Compound; System; Theory; Remark; Result
baddeleyite-type HfO2; La_{Hf}–Zr_{Hf} center, q = -1; r2SCAN; -; "Bader charge of one O atom 4.2 Å from the defect center -1.35 e; Bader charge of one O atom 4.3 Å from the defect center -1.34 e"
bare RuO2(110); ordered monolayer of the amine C4H11N (R-NH2 → RNH2*, R = butyl), 5.1 molecules per nm², 2 per cell; rev-vdW-DF2; "this kind of calculation missed its lab check; r2SCAN+rVV10's magnetism here may be an artefact; without spin, though the layer may be magnetic"; height of the monolayer's topmost atom above that of the uncoated surface, excluding hydrogen atoms 5.6 angstrom